First-principles data

[r2SCAN+rVV10//rev-vdW-DF2] reaction Ir(C2H4)2(acac)* → Ir(C2H4)(acac)* + C2H4* on Ir(211) precovered with 7.7 O per nm², 1.82 nm² cell, acac: acetylacetonate (remark: the same calculation in rev-vdW-DF2 missed its lab check on clean surfaces' barriers; DFT didn't follow the whole path; the clean surface's value is doubtful; it binds differently on the clean surface): TS energy shift, covered minus clean surface, gas-referenced = 1.74 eV
[r2SCAN+rVV10] bare monoclinic ZrO2(-111), surface Zr atom (bonded to 6 O, and to Cl of the adsorbate; 1.3 Å below the adsorbate-free surface's top heavy atom) beside intact adsorbed AlMe2Cl, coverage 0.75 per nm²: smallest bond length d(Zr–O) = 2.10 Å, maximum Zr–O bond length = 2.22 Å, d(Zr–Cl_ads) = 2.72 Å
[HSE06 ΔSCF] GaN(0001) with an overlayer of Al2SiO5, O atom (bonded to 1 Si at 1.56 Å and 1 Al at 1.73 Å with an angle of 163°; 3.3 Å from the defect's centre; 2.7 Å into the amorphous Al2SiO5 from the interface at the Ga face (0001) of GaN) at a Ga dangling bond (backed by three N) with added F (charge 0; 0.2 Å into the GaN from the interface at the Ga face (0001) of GaN) in a stack (remark: atoms' shifts narrowly missed their lab check; one small model of the interface): ΔEB(O 1s) relative to the same atom in the defect-free system = -0.23 eV
[HISS] wurtzite ZnO, P on the O site (P_{O}), net spin 1 μB at charge +6 and 0 μB at charge +5 (remark: it has rearranged away from the named sites; the same atoms are lower as another defect; an unsure charge correction; from an extrapolated curve; such barriers missed their lab check, and real ones can be far lower): classical electron trapping barrier from configuration-coordinate potential energy curves, defect charge +6 before capture = 1.87 eV
[harmonic transition-state theory on RPBE//rev-vdW-DF2] elementary step Si3H8* → SiH3SiH2* + SiH3* on CoSi(100) (Co/Si termination) precovered with 2.6 acetylacetonate per nm², 1.56 nm² cell, acac: acetylacetonate (remark: an adsorbate has partly split; it may split as it lands): log10 of the forward rate constant in s⁻¹ at 200 °C = 0.5, log10 of the forward rate constant in s⁻¹ at 300 °C = 2.6, log10 of the forward rate constant in s⁻¹ at 400 °C = 4.1
[HSE06-D3(BJ)//r2SCAN+rVV10] LaF3 in its bulk form (P-3c1), etch reaction LaF3(s) + 2 H2O(g) → LaF(OH)2(g) + 2 HF(g) (remark: only r2SCAN+rVV10 has a lab check's verdict): ΔE_rxn per atom removed (overall reaction) = 5.78 eV
[PBEsol ΔSCF on r2SCAN+rVV10 geometries] F/a-HfO2 at 6.7 F atoms nm⁻², F atom (bonded to B, and to Hf of the surface; one of 2 alike) of intact adsorbed BF3, coverage 0.84 per nm² (remark: its lab check passed, but had no case like this; one small patch, and a learned potential made the glass; the surface is metastable, as it has a lower form): F 1s binding energy (referenced to the vacuum level of the adsorbate-free surface, calibrated to one measured line) = 691.88 eV
[r2SCAN+rVV10] clean CoSi2(111) (Si-Co-Si trilayer at the surface) after uptake of 3.6 N/nm², reaction N(g) → N(surface), 1.10 nm² cell (remark: not checked against measurements; a rebuilt layer, which a real surface needn't reach; this coverage is unstable against its neighbours, or a lower structure was missed): integral reaction energy at this coverage, averaged from zero coverage = -5.29 eV
[LAK on r2SCAN geometries] In-Ga-O in the amorphous phase (In:Ga at. ratio 1:2), In atom (bonded to 5 O; 2.54 Å from the defect) at interstitial H (charge -1; as a hydroxyl; nearest metals In at 2.5 Å, In at 2.5 Å, In at 2.5 Å, Ga at 2.9 Å and Ga at 3.1 Å) (remark: such values missed their lab check, which had only other elements; a learned potential made the glass; metals trap two of the electrons, and in HSE06 such forms are almost never as stable as charge +1; includes a lasting rearrangement of the glass): ¹¹⁵In nuclear quadrupole coupling constant (C_Q) = 184 MHz
[HSE06 on r2SCAN geometries] a-InGaZnO (In:Ga:Zn = 2:1:1), In atom (bonded to 5 O; to 6 O without the defect; 2.16 Å from the defect) at an O vacancy (charge 0; the missing O was bonded to 1 In, 2 Ga and 1 Zn; nearest metals Ga at 1.6 Å, Ga at 1.6 Å, In at 2.2 Å, Zn at 2.4 Å and In at 3.7 Å) (remark: such values missed their lab check, which had only other elements; a learned potential made the glass; the sign means little, as η is near 1): ¹¹⁵In nuclear quadrupole coupling constant (C_Q) = -219 MHz
[harmonic transition-state theory on RPBE//rev-vdW-DF2] reaction Cu(hfac)(cod)* → Cu(cyclo[CCH2CH2CHCHCH2CH2CH])(hfac)* + H* on Al-terminated θ-CuAl2(001) precovered with 13.7 H per nm², 1.83 nm² cell, cod: 1,5-cyclooctadiene, hfac: hexafluoroacetylacetonate (remark: the barrier may be too high, as the path starts above the reactants' lowest state; the surface itself rearranges; the layer rearranges into a higher form than its reference, and a lower one may exist; may include a further rebuilding of the surface; a lower path, on which other bonds change too, may exist; any barrier to entering the layer is left out; may be too fast, as any rise to the separated fragments isn't counted): log10 of the reactive sticking coefficient at 300 °C, neglecting site blocking by the layer = -29.8
[DD-RSH-CAM] Ga7AlAs8 (F-43m), Pb on Ga's site, an ordered alloy, on the 4a site with 4 As neighbours at a mean 2.46 Å (remark: a charge may not be stable; this method missed its lab check on levels): zero-phonon line for hole capture in charge state 0 = 1.48 eV, relaxation energy for hole capture in charge state 0 = 0.14 eV, mean phonon energy Eph for capture of a hole by the 0 charge state = 26 meV, HR factor S, lower limit (h⁺ capture, charge state 0) = 5.3, classical energy barrier for hole capture by multiphonon emission at charge 0 = 3.26 eV, peak emission energy Eem for hole capture at charge 0 (if radiative) = 1.34 eV
[r2SCAN] Sn at the coincidence interface of Rh(111) with N-terminated TiN(111), most stable site, one solute atom per 1.00 nm², matched at 16:13 surface cells, rotated by 13.9°, TiN strained by -0.4% and -0.4% (remark: an idealized interface, with no sites tried inside the TiN): shortest Sn-Rh distance from the solute = 2.70 Å, Bader partial charge of the Sn impurity atom = 0.94 e, Voronoi cell volume of the Sn solute = 14.4 Å^3
[r2SCAN molecular dynamics] InGaZnO4 (indium gallium zinc oxide), O recoil, layered, Ga/Zn-ordered structure, axes b < a < c, bonded to 2 Ga and 2 Zn, 182-atom cell at 0 K, kicked along [-0.03 -1 -0.16], 44° from pointing at a bonded neighbour, on a line that passes 0.7 Å from the Ga atom 3.9 Å ahead (remark: this method missed its lab check in oxides; may be off, as a trajectory didn't conserve energy well; may depend on the k-points and the cell's size; from the kinematics of one head-on collision with a free atom): minimum incident H ion energy to transfer the threshold displacement energy (any surviving defect) = 73.5 eV, minimum incident He ion energy to transfer the threshold displacement energy (any surviving defect) = 25.6 eV, minimum incident B ion energy to transfer the threshold displacement energy (any surviving defect) = 17.0 eV, minimum incident F ion energy to transfer the threshold displacement energy (any surviving defect) = 16.5 eV, minimum incident Ar ion energy to transfer the threshold displacement energy (any surviving defect) = 20.1 eV, minimum incident As ion energy to transfer the threshold displacement energy (any surviving defect) = 28.3 eV
[r2SCAN+rVV10] a-SiO_x with x = 1.5 (simulation cell: Si44O66), one Ar atom, at one cell's bottleneck, in a ring of 7 Si and 5 O atoms, centred 1.96 Å from the nearest atom of the undisturbed glass, closest contact Ar to O 2.54 Å (remark: the glass is a bond-switching model): hop distance over the barrier = 5.1 Å, net displacement of the most displaced host atom in the barrier-crossing event = 0.2 Å, single-hop migration barrier from the shallower site (coarser settings) = 1.67 eV, single-hop migration barrier from the deeper site (coarser settings) = 1.67 eV
[DD-PBE0] interstitial H in amorphous In-Ga-Zn oxide (In:Ga:Zn = 10:1:1), 177-atom sample no. 6 (remark: a learned potential made the glass; the activation energy is too high, to judge by measurements): long-range Em from the lowest-energy site in the +1 charge state = 1.27 eV
[HSE06] cubic InP (F-43m), diffusion of interstitial N, path: the lowest for long-range travel, charge +1 (remark: a change of spin could lower the barrier; a rival form or path lies close; the same calculation in r2SCAN missed its lab check): lowest eigenvalue of the saddle-point elastic dipole tensor relative to the orientation-averaged ground state (positive for lattice expansion) = -5.4 eV, intermediate principal value of the saddle-point elastic dipole tensor relative to the orientation-averaged ground state (positive = expansive) = -2.0 eV, maximum eigenvalue of the elastic dipole difference P_saddle − ⟨Pgs⟩, with ⟨ ⟩ the average over orientations (positive = expansive) = 4.6 eV
[r2SCAN+rVV10//rev-vdW-DF2] reaction Ta(NH3)Cp(CO)2* → Ta(NH2)Cp(CO)2* + H* on N-terminated ε-TaN(10-11) (remark: the same calculation in rev-vdW-DF2 missed its lab check; a bond is so stretched that an adsorbate may be little more than its pieces; a pose with a barely broken bond is lower): transition-state energy relative to the adsorbed reactant = 0.72 eV
[r2SCAN] amorphous In-Ga-Zn oxide (In:Ga:Zn = 1:2:1), Ga atom (bonded to 4 O; 3.62 Å from the defect) at an O vacancy holding one H (charge -1; as H on metal; the missing O was bonded to 1 In, 1 Ga and 1 Zn; nearest metals Zn at 1.7 Å, Ga at 1.9 Å, In at 2.6 Å, Ga at 3.0 Å and Ga at 3.4 Å) (remark: not checked against measurements; a learned potential made the glass; it may ionize in a larger cell; metals trap two of the electrons, and in HSE06 such forms are almost never as stable as charge +1; without the cell's charged background, about 0.2 eV higher per unit of positive charge; with the core hole its sign may differ): Ga 1s XPS binding energy shift (initial-state approximation) referenced to the mean of all Ga sites in the defect-free film = -0.16 eV, initial-state contribution to the Ga 1s binding energy shift, referenced to the same atom with no defect present = -0.09 eV
[r2SCAN+rVV10 on r2SCAN geometries] Br/Si(100)-(2×1) (two Br per dimer, one on each atom), one impact of a neutral 50 eV Ar atom, incident along the normal, on a line that passes 0.93 Å from Br 2.1 Å above the top and 0.70 Å from Si at the top, slab at 0 K (remark: not checked against measurements; one trajectory, not a mean): permanent energy change of the relaxed substrate and any sputtered or scattered species at rest, referenced to the unbombarded substrate and free projectile = 6.41 eV
[RPBE//r2SCAN+rVV10] H-terminated Ge(001)-(2×1) except at the reaction site, reaction Ga(CH3)2* + H* → GaCH3* + CH4(g) (elimination from an adsorbed fragment; the group's CH3 leaves with the other site's H) at the two atoms of one dimer (Ge-Ga(CH3)2 and Ge-H), 2.56 nm² cell (remark: not checked against measurements): energy change of reaction, final state = separated products = 0.22 eV, ΔE(ads. products), pre-desorption reaction energy = 0.33 eV, E_des of the gaseous product = -0.10 eV
[LAK on r2SCAN geometries] In-Ga-O in the amorphous phase (In:Ga at. ratio 1:1), Ga atom (bonded to 4 O; 3.89 Å from the defect) at interstitial H (charge -1; as a hydroxyl; nearest metals Ga at 2.4 Å, In at 2.7 Å, In at 2.8 Å, Ga at 3.0 Å and Ga at 3.1 Å) (remark: such values missed their lab check; a learned potential made the glass; it may ionize in a larger cell; metals trap two of the electrons, and in HSE06 such forms are almost never as stable as charge +1): ⁷¹Ga NMR quadrupolar coupling parameter C_Q = -20.5 MHz
[HSE06-D3(BJ)//r2SCAN+rVV10 with a CCSD(T) cluster correction] α-cristobalite SiO2(101) with 4.9 single silanols per nm², reaction Zn-O-H* + AlMe3 → Zn-O-AlMe2* + CH4 (next cycle's ligand exchange; following O-H* + ZnMe2 → O-ZnMe* + CH4 and then O-ZnMe* + H2O → O-Zn(OH)* + CH4; the grafted Zn is bonded to one O and one OH of the surface), 1.63 nm² cell (remark: r2SCAN+rVV10 missed its lab check on barriers): E(TS) − E(adsorbed reactants) = 1.35 eV, TS energy relative to isolated reactants = -0.61 eV, back-reaction barrier from the surface-bound products = 1.49 eV
[r2SCAN with HSE06 band edges] ordered In₀.₅Al₀.₅P (P4̄m2, #115), Bi substituting for Al (remark: spin-orbit coupling matters here, and is left out): (+/2+) defect level above the top of the valence band = 0.32 eV, (+/2+) defect level below the bottom of the conduction band = 1.95 eV, (0/+) defect level above the top of the valence band = 0.91 eV, (0/+) defect level below the bottom of the conduction band = 1.36 eV